First-principles data

Formula, Space group, Case, Method, Remark, Electron affinity [eV]
MnPS3 (11-2), C2/m, "top layer S (out of PS), then S, Mn, P (out of PS) and S, from the bulk band edges", r2SCAN+rVV10, -, 4.0
Ho2Zn(SO4)2(TeO3)2 (001), P-1, "top layer Ho, then O, from the bulk band edges", HSE06, 4f levels left out, 2.8